formula  space group  theory  atomic volume [A^3/atom]
NbVN  P4/nmm  r²SCAN  12
Al2GaPO7  Cm  PBEsol  10